Calculated properties

- reaction cyclo[CCCCHCHCH]* → CCHCHCHCC* on Si-terminated tetragonal WSi2(112) precovered with 14.5 Si per nm², in-plane cell area 1.24 nm²: RPBE//rev-vdW-DF2 (remark: not checked against measurements; the surface itself rearranges; the layer rearranges into a lower form than its reference; the layer rearranges into a higher form than its reference, and a lower one may exist; the search may have missed a lower arrangement of the layer) energy change of the surface reaction, each species adsorbed on its own 1.25 eV
- bond scission step SiH$_2$I$_2$* → SiHI$_2$* + H* on the Co/Si-terminated (100) facet of CoSi at an initial coverage of 5.1 I* per nm², in-plane cell area 1.17 nm²: r2SCAN+rVV10//rev-vdW-DF2 (remark: not checked against measurements; it may split as it lands; the layer rearranges into a higher form than its reference, and a lower one may exist; the search may have missed a lower arrangement of the layer; the slab's lower magnetic state isn't used) energy change of the surface reaction, each species adsorbed on its own 0.14 eV
- Ru(10-10) with 1.1 Cl per nm² on its terrace, etch step *RuO + *Cl → RuOCl(g) (the Ru is an adatom, and takes Cl from the terrace), 0.92 nm² cell: rev-vdW-DF2//r2SCAN+rVV10 (remark: not checked against measurements; its electronic state is in doubt; r2SCAN+rVV10's magnetism here may be an artefact) ΔE$_r$ for forming the adsorbed products, before they desorb 0.00 eV, energy of reaction forming the adsorbed product, lowest-energy structure found -0.40 eV
- Zr(C$_2$H$_5$)Br$_3$* → Zr(C$_2$H$_4$)Br$_3$* + H* on the Al-terminated D0₂₃ ZrAl$_3$(110) surface: rev-vdW-DF2 (remark: this method puts whole depositions too far uphill) energy change of the surface reaction, each species adsorbed on its own -0.03 eV
- reaction Ni(iPr-amd)2* → Ni(iPr-amd)* + iPr-amd* on Al-terminated Ni2Al3(10-11), iPr-amd: N,N'-diisopropylacetamidinate: RPBE//rev-vdW-DF2 (remark: this method puts whole depositions too far uphill) energy change of the surface reaction, each species adsorbed on its own -1.87 eV
- amorphous-phase Al$_2$SiO$_5$, reaction Si-O + H2 → Si-H + H-O of one molecule with one Si-O bond, for cleavage of an individual 1.57 Å Si–O bond chosen for a low-lying transition state, target Si bearing 4 O, departing O shared by 1 Si and 1 Al, bridging angle 147°: rev-vdW-DF2 on r2SCAN+rVV10 geometries (remark: the same calculation in r2SCAN+rVV10 missed its lab check on reaction energies; a learned potential made the glass; the search is unsure in glasses with a metal; the attacked bond doesn't fully break) ΔE$_{rxn}$ (vs. free molecule + empty glass, negative = favourable) 0.80 eV
- reaction CH3OH* → CH3* + OH* on Rh(211) precovered with 1.7 (MeCp) per nm², in-plane cell area 1.78 nm²: rev-vdW-DF2 (remark: not checked against measurements; the layer has a lower arrangement that the search missed) energy change of the surface reaction, each species adsorbed on its own -0.98 eV
- organosilicate glass (SiCOH) with one methyl group to each Si (modelled as Si22C22O33H66), reaction Si-CH3 + CH3OH → Si-OCH3 + CH4 of one molecule with one Si-CH3 bond, mean over 3 typical bonds: rev-vdW-DF2 on r2SCAN+rVV10 geometries (remark: the same calculation in r2SCAN+rVV10 missed its lab check on reaction energies; the glass is a bond-switching model) energy of reaction (referenced to the free gas and pristine glass, with the byproduct desorbed to the gas phase, negative when favorable) -1.16 eV
- fluorine-terminated germanium (111) with one Ge-F bond per top-layer atom, etch step (*Ge)2GeF2 + H(g) → (*Ge)GeHF2 + *Ge• (H• breaking the Ge-Ge back bond; once the site has reacted with 1 F2), simulation cell of 1.25 nm²: rev-vdW-DF2//r2SCAN+rVV10 (remark: not checked against measurements; an adsorbed atom starts beneath the surface) energy of the product state with respect to the non-interacting reactants -1.48 eV, product energy relative to the separated reactants at the best site found -1.73 eV
- CH$_3$CO(a) → CH$_3$C(a) + O(a) on the Ir(100) facet: optB88-vdW//rev-vdW-DF2 (remark: not checked against measurements) energy change of the surface reaction, each species adsorbed on its own -0.07 eV
- C(100)-(2×1):H diamond, singly H-terminated dimer atoms, etch step (*C)2(*CH)CH → the surface without it + CH2(g) (CH2 leaving, with its neighbour's H), surface area of 1.01 nm² per cell: ωB97M-V//r2SCAN+rVV10 (remark: not checked against measurements) reaction energy to the separated products, at the best site found 11.47 eV
- the reaction Si3H8* + I* → SiH3SiH2SiH2* + HI* on Si-terminated tetragonal MoSi2(112) precovered with 5.6 I per nm², 1.24 nm² cell: r2SCAN+rVV10//rev-vdW-DF2 (remark: not checked against measurements; the surface itself rearranges; the layer rearranges into a higher form than its reference, and a lower one may exist; the search may have missed a lower arrangement of the layer) energy change of the surface reaction, each species adsorbed on its own 0.57 eV
- bare β-Si$_3$N$_4$(0001), reaction SiCl3* → SiCl2* + Cl* (further dissociation; following Si2Cl6 → SiCl3* + SiCl3*; the grafted Si is bonded to one N of the surface; SiCl3 = trichlorosilyl), A = 1.50 nm² per surface cell: rev-vdW-DF2//r2SCAN+rVV10 (remark: not checked against measurements; other bonds change too; the starting surface has a lower form) reaction energy ΔE -2.68 eV
- the reaction Me-amd* → CH3NC(CH3)NCH2* + H* on Co(0001), Me-amd: N,N'-dimethylacetamidinate: optB88-vdW//rev-vdW-DF2 (remark: not checked against measurements) energy change of the surface reaction, each species adsorbed on its own -0.01 eV
- amorphous GeSe, reaction Ge-Ge + H2S → Ge-SH + H-Ge of one molecule with one Ge-Ge bond, at one 2.6 Å bond picked for a low transition state, with the attacked Ge bonded to 2 Se and 1 Ge, and the leaving Ge to 2 Se and 2 Ge at angles of 103°, 110° and 127° to the bond: PBE0-D3(BJ) on r2SCAN+rVV10 geometries (remark: the same calculation in r2SCAN+rVV10 missed its lab check on reaction energies; a learned potential made the glass; other bonds change too; includes a lasting rearrangement of the glass) ΔE$_{rxn}$ (vs. free molecule + empty glass, negative = favourable) 0.29 eV
- amorphous SiBCN (hydrogen content 8 at.%, cell composition Si$_{28}$B$_{24}$N$_{54}$C$_8$H$_{10}$), reaction Si-N + HBr → Si-Br + H-N of one molecule with one Si-N bond, one representative bond, length 1.67 Å, reacting Si center with 3 N and 1 C neighbors, departing N with 3 Si at 124° and 140° relative to the bond: r2SCAN+rVV10 (remark: this method missed its lab check on reaction energies; the glass is a bond-switching model; other bonds change too; this glass's gap and easiest reactions may be those of defects; the attacked bond doesn't fully break) ΔE$_{rxn}$ (vs. free molecule + empty glass, negative = favourable) 4.99 eV
- the reaction CuI* + Al* → AlI* + Cu* on Al/Cu-terminated θ-CuAl2(101): RPBE//rev-vdW-DF2 (remark: this method puts whole depositions too far uphill) energy change of the surface reaction, each species adsorbed on its own -0.15 eV
- Co(PF$_3$)$_3$* dissociation into Co(PF$_3$)$_2$* and PF$_3$* on the Co/Si-terminated CoSi$_2$(110) surface: RPBE//rev-vdW-DF2 (remark: this method puts whole depositions too far uphill) energy change of the surface reaction, each species adsorbed on its own -0.44 eV
- reaction Hf(CH3NCH2)(N(CH3)2)3* → Hf(N(CH3)2)3* + CH3NCH2* on Si-terminated HfSi(210) (axes b < c < a): RPBE//rev-vdW-DF2 (remark: this method puts whole depositions too far uphill) energy change of the surface reaction, each species adsorbed on its own -0.34 eV
- the reaction TiCp2* → Ti(Cp)* + (Cp)* on N/Ti-terminated TiN(100): r2SCAN+rVV10//rev-vdW-DF2 (remark: this method puts whole depositions too far uphill) energy change of the surface reaction, each species adsorbed on its own 0.19 eV
- reaction AlH(N(CH3)2)* → Al(N(CH3)2)* + H* on Al/Cu-terminated η2-CuAl(001) (axes b < c < a): RPBE//rev-vdW-DF2 (remark: this method puts whole depositions too far uphill) energy change of the surface reaction, each species adsorbed on its own 0.28 eV
- reaction Co(acac)3* + H* → Co(acac)2* + Hacac* on Al/Co-terminated CoAl(110), Hacac: acetylacetone (enol), acac: acetylacetonate: r2SCAN+rVV10//rev-vdW-DF2 (remark: this method puts whole depositions too far uphill; the energy of spin polarization is rev-vdW-DF2's; the program warned about an electronic state; the slab's lower magnetic state isn't used) energy change of the surface reaction, each species adsorbed on its own -0.90 eV
- α-quartz SiO$_2$(0001) slab terminated with 9.7 fluorine atoms per nm², etch step (*O)2SiF2 + HF(g) + H2O(g) → (*O)SiF3 + *OH + H2O(g) (HF breaking the Si-O back bond, with H2O as the proton's relay), simulation cell of 1.44 nm²: HSE06-D3(BJ)//r2SCAN+rVV10 with a CCSD(T) cluster correction (remark: not checked against measurements; a state may be no true minimum) energy of reaction for infinitely separated reactants and products 0.10 eV
- CH$_3$NC(CH$_3$)NCH(a) → CH$_2$NC(CH$_3$)NCH(a) + H(a) on RuAl(110)-Al/Ru: r2SCAN+rVV10//rev-vdW-DF2 (remark: not checked against measurements; the slab's lower magnetic state isn't used) energy change of the surface reaction, each species adsorbed on its own -0.13 eV